bare Si(100) in the p(2×2) buckled-dimer reconstruction relative to OH-terminated amorphous SiO2 (4.1 groups/nm²), initial uptake of Si2H6 with no inhibitor, precursor gas at 10 Pa by transition-state theory on HSE06-D3(BJ)//r2SCAN+rVV10 (no better than guessing on published processes) (remark: r2SCAN+rVV10 missed its lab check on sticking probabilities; first steps on ideal surfaces, not a film's selectivity; one patch of a glass that a learned potential made; the limits are for a further step that takes 1 s or no time; the slab has a lower form; this approach missed its lab check on selectivity) => lower bound on log10 of the uptake rate on bare silicon relative to SiO2 at 500 °C 8.8, lower bound on log10 of the uptake rate on bare silicon relative to SiO2 at 600 °C 7.2, log₁₀ of the bare Si to SiO2 uptake-rate ratio at 500 °C (upper limit) 10.2, log₁₀ of the bare Si to SiO2 uptake-rate ratio at 600 °C (upper limit) 9.1